pseudomorphic Si0.5Ge0.5 on Si(001), Si atom (bonded to 3 Si at 2.35 to 2.49 Å; 2.1 Å from the defect's centre; 0.6 Å into the Si from the interface) at a Si vacancy (charge 0; 2.0 Å into the Si from the interface) in a stack
functional: hybrid DFT (HSE06)
remark: one small model of the interface
net charge on Si from ground-state IAO population analysis: -0.03 e

SiO2 on 4H-SiC(11-20), Si atom (bonded to 4 C at 1.86 to 1.97 Å; 3.0 Å from the defect's centre; 3.8 Å into the 4H-SiC from the interface) at a Si vacancy (charge +2; 2.2 Å into the 4H-SiC from the interface) in a stack
functional: hybrid DFT (HSE06)
remark: one small model of the interface; includes a wider rearrangement of the stack; atoms move off their sites
net charge on Si from ground-state IAO population analysis: 1.06 e